First-principles data

tetragonal CoNiP (space group P4/nmm)
functional: GGA-PBEsol
bulk modulus B_0: 227 GPa